First-principles data

theta-aluminium oxide [C2/m], pair made of Mg replacing Al and interstitial H ($\mathrm{Mg_{Al}}$–$\mathrm{H_{i}}$), charge +1, spin 1/2, on the Al site with 6 O at a mean 1.93 Å, about C1 symmetry, nucleus: Mg with 6 O at 1.94 to 2.17 Å, part of the defect, 2.11 Å from the atom with the most spin by DD-PBE0 on HSE06 geometries (remark: HSE06, which gave the structure, may spread the hole too far; the isotropic part lacks core polarization) → isotropic ²⁵Mg hyperfine coupling a 2.03 MHz, axial ²⁵Mg hyperfine coupling b (A∥ = a + 2b) -0.29 MHz
monoclinic ZrO2 [P21/c], Cl on O's site next to Mg on Zr's site, charge -2, spin 1/2, on the O site with 3 Zr at a mean 2.09 Å, about C1 symmetry, nucleus: Mg with 5 O at 1.97 to 2.25 Å and 1 Cl at 2.35 Å, part of the defect, 4.63 Å from the atom with the most spin by HSE06 (remark: the isotropic part lacks core polarization) → isotropic ²⁵Mg hyperfine coupling a 0.04 MHz, axial ²⁵Mg hyperfine coupling b (A∥ = a + 2b) -0.03 MHz
magnesia, Pt replacing Mg ($\mathrm{Pt_{Mg}}$), charge 0, spin 1, about Oh symmetry, nucleus: Mg with 6 O at 2.10 to 2.12 Å, 2.99 Å from the atom with the most spin, mean of 12 alike by PBEsol on HSE06 geometries (remark: the isotropic part lacks core polarization) → isotropic ²⁵Mg hyperfine coupling a 0.40 MHz, axial ²⁵Mg hyperfine coupling b (A∥ = a + 2b) -0.12 MHz